Computed values

Pb2CuWSe6 (I4/m, tetragonal); PBEsol; D(E) averaged from about 0.2 eV below to about 0.2 eV above EF 0.698 states/eV per atom
CuAu-I ordered InGaAs2 (P-4m2); PBEsol; aggregate shear-wave velocity VS 2.434 km s⁻¹; ΘD (elastic) 274.7 K